yttrium arsenide Y$_{2}$As (#62) by r2SCAN+rVV10 → optical dielectric constant (real part, 633 nm) 3.2, imaginary part of the relative permittivity at 633 nm 11
CaMn$_{2}$O$_{14}$P$_{4}$ (#1) by HSE → max. abs. magnetic moment per Mn atom (within atomic spheres) 3.33 Bohr magnetons
Pt-Zn-Sn compound Pt$_{6}$ZnSn (#123) by r²SCAN → occupation n_5p per Sn atom 2.5, tin 5p band centre (filled states only, Fermi level at zero) -5.17 eV
Mg(IO$_{3}$)$_{2}$·4H$_{2}$O (#14) by r2SCAN+rVV10 shifted to the HSE06 gap → RI (long-wavelength limit) 1.75, ion-clamped dielectric constant 3.08, real refractive index (589 nm) 1.79, optical birefringence (λ → ∞) 0.111, Δn(589 nm) 0.122, ν$_{d}$ 35
AgBF$_{2}$O (#14) by r2SCAN + spin-orbit coupling → r2SCAN E$_{g}$ w/ SOC 2.70 eV
Mg-Ag-Ga compound MgAgGa (#189) by r²SCAN → theoretical energy gap 0.00 eV
AuCeHSi (#164) by r²SCAN → theoretical energy gap 0.00 eV
zinc gallium selenide Zn$_{3}$Ga$_{2}$Se$_{6}$ (#146) by r2SCAN shifted to the HSE06 gap → theoretical absorption onset relative to the band gap 0.10 eV, direct optical absorption onset E$_{onset}$ at 10 μm⁻¹ 3.60 eV, direct contribution to the absorption coefficient at 589 nm 0.00 per μm, ideal solar cell efficiency η (thickness L = 0.5 μm, direct absorption) 15.4 %